Crystal & Symmetry & Theory & Remark & Net magnetic moment [μB/atom] \\
\hline
B2 LiMg & Pm-3m & r2SCAN meta-GGA & - & 0.00 \\
ZrCuCsSe3 & Cmcm, #63 & r2SCAN+rVV10 & - & 0.00 \\
CaPd3As2 & P6/mmm & r2SCAN+rVV10 & - & 0.00 \\
GaCaO2Cl & C2/m, #12 & r2SCAN meta-GGA & - & 0.00 \\
Al2PtNdSi & I4mm, #107 & DFT (PBE) & 4f moments left out & 0.00 \\
Ga2BeS4 & I-4, #82 & HSEsol & - & 0.00 \\
BeNaF3 & P21/c, #14 & r2SCAN+rVV10 & - & 0.00 \\
Sc2PbS4 & Pnma, #62 & HSEsol & - & 0.00 \\
La2TeI2 & P-3m1, #164 & r2SCAN+rVV10 & - & 0.00 \\
ordered Sr0.5Ca0.5TcO3 & Pmc21, #26 & r2SCAN meta-GGA & - & 0.00 \\
D011 Al3Ni & - & r2SCAN meta-GGA & - & 0.00 \\
MoFeO3 & Pnma, #62 & r2SCAN+U & - & 0.40 \\
TaLi2B4H2 & P6/mmm, #191 & r2SCAN meta-GGA & - & 0.00 \\
Ba2GdBiO6 & P21/c & DFT (PBE) & - & 0.00 \\
NaYO2 & C2/c & DFT (PBE) & - & 0.00 \\
Cs3RbBr4 & Pm-3m & HSEsol & - & 0.00 \\
VCoCuAl4 & P4/mmm & r2SCAN meta-GGA & - & 0.28 \\
CuReO4 & I-4 & DFT (PBEsol) & - & 0.00 \\
GeTa2Te4 & C2/c, #15 & r2SCAN meta-GGA & - & 0.00 \\
K3U4O13 & I4/mmm & r2SCAN meta-GGA & - & 0.00 \\
Co2S3 & R3, #146 & r2SCAN meta-GGA & - & 0.20 \\
LiBePO4 & I-4 & DFT (PBE) & - & 0.00 \\
Cs3ScCl6 & Fm-3m & r2SCAN+rVV10 & - & 0.00 \\
CoCaSi & P4/nmm, #129 & r2SCAN meta-GGA & - & 0.00 \\
YHS & P-6m2, #187 & r2SCANh & - & 0.00 \\
Be3ZnRbF9 & P-6c2, #188 & r2SCAN meta-GGA & - & 0.00 \\
LaO3H3 & P1, #1 & r2SCAN+D4 & - & 0.00 \\
PdHfSe2 & P-3m1 & r2SCAN+rVV10 & - & 0.00 \\
AuNdSb2 & P4/nmm, #129 & r2SCAN+rVV10 & 4f moments left out & 0.00 \\
Ag3TlNa2S3 & P21/m, #11 & r2SCAN+rVV10 & - & 0.00 \\
CuAgTlO4 & C2/c, #15 & r2SCAN meta-GGA & - & 0.00 \\
MgPbCs2F6 & Fm-3m, #225 & DFT (PBE) & - & 0.00 \\